{"compound": "single adatom of Ge on a one-layer-thick MoS₂ sheet", "method": "r2SCAN+rVV10", "remark": "functionals disagree on its spin", "nearest-neighbor S distance at the lowest-energy site [Å]": 2.28, "elevation above the unadsorbed surface's outermost atom at the energetically lowest site [Å]": 2.28, "QTAIM (Bader) charge at the minimum-energy site [e]": 0.32, "abs(ms) of the adatom from Hirshfeld partitioning, lowest-energy adsorption site [μB]": 1.24}